Computed values

gas-phase dissociative electron attachment e⁻ + MoCl5(SMe2) → MoCl4(SMe2)⁻ + Cl / ωB97M-V//ωB97X-D3(BJ) (remark: not checked against measurements; far from the other functionals) / thermochemical threshold energy at 0 K -1.33 eV
monoclinic hafnia, cadmium substituting for hafnium, M_tot = 1 μ_B at q = -1, M_tot = 0 μ_B at q = -2 / HISS (remark: one charge is never the lowest (negative U); such values missed their lab check) / relaxation energy (charge -1, from the geometry of charge -2) 1.21 eV / Huang Rhys factor (charge -1, from the geometry of charge -2) 38 / effective phonon energy (charge -1, along the -1/-2 configuration coordinate) 27 meV / relaxation energy (charge -2, from the geometry of charge -1) 1.44 eV / Huang Rhys factor (charge -2, from the geometry of charge -1) 43 / effective phonon energy (charge -2, along the -1/-2 configuration coordinate) 29 meV
adlayer of acac on Rh(211), 1.78 nm² cell, acac: acetylacetonate / rev-vdW-DF2 / work function (3.9 per nm²) 3.48 eV / mean Bader charge per adsorbate (3.9 per nm²) -0.53 e
clean TiN(100) surface, Cl atom (in ClMoO2; bonded to Mo, and to Ti of the surface) of the adsorbed product of the step MoO2Cl2 → MoO2Cl* + Cl*, adsorbed at an areal density of 0.86/nm² / r²SCAN on r²SCAN+rVV10 geometries (remark: the product may have lower forms) / Bader charge of Cl (ground state) -0.66 e / Bader charge of Cl (with the core hole, counting its charge) -0.05 e / adsorbate's gain of Bader electrons with the core hole (which overstates the charge transfer) 0.65
gaseous Hf(NHMe)4, name: tetrakis(methylamido)hafnium / binary-encounter-Bethe (BEB) theory on Hartree-Fock orbitals with an ωB97M-V threshold (remark: not checked against measurements; Hartree-Fock's electronic state may differ from DFT's) / electron-impact ionization rate coefficient (Maxwellian electrons, kT = 2 eV) 1.1e-15 m³/s / electron-impact ionization rate coefficient (Maxwellian electrons, kT = 3 eV) 6.8e-15 m³/s / electron-impact ionization rate coefficient (Maxwellian electrons, kT = 5 eV) 3.8e-14 m³/s / electron-impact ionization rate coefficient (Maxwellian electrons, kT = 10 eV) 1.8e-13 m³/s
perovskite CaTiO₃ with 1 Y and 1 Nb both substituting for Ti per 8 formula units, lowest-energy config. found, stress = 0, SG P1, pseudocubic a ≤ b ≤ c / LDA (remark: the same calculation in r2SCAN+rVV10 missed its lab check; the cell is polar, so this may be a frozen ferroelectric's response) / soft-mode frequency along a 96 cm-1 / soft-mode frequency along b 50 cm-1 / soft-mode frequency along c 131 cm-1 / soft-mode share of the ionic permittivity along a 0.39 / soft-mode share of the ionic permittivity along b 0.54 / soft-mode share of the ionic permittivity along c 0.21
copper at the (112̄3)[11̄00] symmetric tilt grain boundary in hcp ruthenium, 1 solute atom per 0.83 nm² / r2SCAN (remark: not checked against measurements; the host has moments that may be an artifact) / free-surface segregation energy from a substitutional site in bulk Ru (negative if bound) (solute at its most stable site on either fracture surface) -1.48 eV
In at the coincidence interface of Cu(111) with bcc Ta(110), one solute atom per 0.78 nm², matched at 14:10 surface cells, rotated by 10.2°, Ta strained by 3.1% and -2.7% / RPBE (remark: not checked against measurements; an idealized interface, with no sites tried inside the Ta) / segregation energy from a substitutional site in bulk Cu (negative if bound) (most stable site) -0.33 eV
low-density amorphous InGaZnO₄ (4.75 g/cm³), H atom (of a hydroxyl; nearest O at 0.981 and 2.00 Å; its O has Zn at 2.05 Å (which has 5 O), In at 2.21 Å (5 O), In at 2.37 Å (6 O)) at interstitial H (charge +1; as a hydroxyl; nearest metals In at 2.6 Å, In at 2.6 Å, Zn at 2.8 Å, In at 2.8 Å and Zn at 3.0 Å) / LAK on r²SCAN geometries (remark: such values missed their lab check, which had only other elements; a learned potential made the glass) / quadrupole coupling C_Q of ²H 0.248 MHz / field-gradient asymmetry η 0.07
Ga₆La in P4/nbm, r2SCAN lattice parameters and atomic positions / PBEsol + Boltzmann transport with a constant mean free path (remark: the same calculation in r2SCAN missed its lab check; so anisotropic that a polycrystal's value can lie far from the mean) / ordinary weak-field Hall coefficient at 295 K (negative if electron-like) (field along a) -10.5 ×10⁻¹⁰ m³/C / ordinary weak-field Hall coefficient at 295 K (negative if electron-like) (field along c) -4.07 ×10⁻¹⁰ m³/C / ordinary weak-field Hall coefficient at 295 K (negative if electron-like) (averaged over directions) -8.35 ×10⁻¹⁰ m³/C
Si (silicon), interstitial chlorine adjacent to substitutional sulfur, charge 0, spin 1/2, about Cs symmetry, nucleus: Si with 3 Si at 2.30 to 2.31 Å, with the most spin / PBEsol on HSE06 geometries / net spin on the atom (in its Voronoi cell) 0.299 electrons
2H-tungsten diselenide, tungsten divacancy, 2H polytype, at the measured lattice, charge 0, atom: Se with 2 Se at 2.49 to 2.59 Å and 1 W at 2.51 Å, bonded to the defect's own Se / PBEsol ΔSCF on r²SCAN geometries (remark: such values missed their lab check, which had only other elements) / core-level Se 3d binding-energy shift (relative to the perfect crystal) 0.15 eV